Mg on Ga's site with added H near the interface of Al2O3 on Al0.25Ga0.75N(0001), 3.5 Å into the Al₀.₂₅Ga₀.₇₅N from its (0001) gallium-face interface with Al₂O₃ (interface 1) / hybrid DFT (HSE06) (remark: one site in one model; shallow levels aren't counted; its depth differs with its charge) / q (E_VBM ≤ EF ≤ E_CBM, Al₀.₂₅Ga₀.₇₅N): 0.00 e